Q: What does HISS+SOC give for the (100) surface plane of Cs2CdGeTe4 [No. 121] (t_film = 9.0 Å)?
A: The calculated lowest direct bandgap is 2.132 eV.

Task: estimate the r²SCAN result for a neutral missing N atom (site 4 of 6) in TaW2N3 [No. 156] (48-atom supercell, referenced to the pure elements).
Answer: E_f 1.65 eV

Q: What does MGGAC give for Sc2Ga8Al [P4/mmm]?
A: The density of states within about 0.4 eV of the Fermi energy is 0.325 states/eV per atom.

Q: What does r2SCAN+SOC give for the (100) surface of TaAlB [Cmcm] (9.9 Å film)?
A: The work function φ is 4.50 eV.

Q: What does LDA give for Co at a substitutional site in rhombohedral Sb (1/32 substitution) (remark: doubtful)?
A: The ΔE_sub is 1.60 eV.

Task: estimate the PBEsol0 result for a Ga-for-Ti substitution (site 2 of 2) in Ruddlesden–Popper Sr4Ti3O10 (16.7% Ga substitution).
Answer: calculated HOMO-LUMO gap 0.000 eV

Q: What does MACE-MPA-0 (machine-learned potential) give for Nb24Te7Br [No. 146] (near pair)?
A: The pair interaction energy (negative = attractive) is -0.382 eV.

Task: estimate the HSE03 result for Hf6ZrCN6 [Cm].
Answer: density of states within about 0.4 eV of the Fermi energy 0.243 states/eV per atom

Q: What does r²SCAN give for the (001) surface of PtCu5 [P2/m] (18.7 Å film)?
A: The γ_surf is 1.69 J/m2.

Task: estimate the PBEsol result for the neutral Ga self-interstitial in AuCu2GaTe4 [No. 121] (32-site supercell).
Answer: density of states within about 0.4 eV of the Fermi energy 0.430 states/eV per atom

Q: What does AM05 give for a neutral Pd vacancy (next to 8 Pd and 4 Sc) in MgScPd6 [P4/mmm] (32-atom cell, from the pure elements) (remark: doubtful: it includes the strain energy of another functional's geometry)?
A: The E_f is 1.85 eV.

Task: estimate the GAM result for AgCuIn4 [No. 69].
Answer: density of states within about 0.4 eV of the Fermi energy 0.357 states/eV per atom

Task: estimate the HSE06 result for the (110) surface of BeZnTe2 [I-42d] (6.2 Å film).
Answer: ionization potential (IP) 5.88 eV

Task: estimate the HSE06 result for the (110) surface plane of Li4UO5 [No. 87] (t_film = 18.9 Å).
Answer: calculated lowest direct bandgap 4.109 eV

Q: What does PET-OMat-S (machine-learned potential) give for Mg2CdSc3Ta3 [No. 42]?
A: The shear sound speed (polycrystalline) is 1.888 km/s and the Debye temperature ΘD from the average sound velocity is 229.8 K.

Task: estimate the HSE06 result for Fr2VOF5 [No. 107].
Answer: calculated lowest direct bandgap 4.928 eV